{"formula": "diamond cubic silicon", "case": "substitutional gold atom, charge +1, spin 1, about Cs symmetry, nucleus: Au with 4 Si at 2.44 to 2.47 Å, part of the defect and with the most spin", "xc": "r2SCAN on HSE06 geometries", "remark": "the ground state is unsure", "integrated spin magnetization in the atom's Voronoi volume [electrons]": 0.320}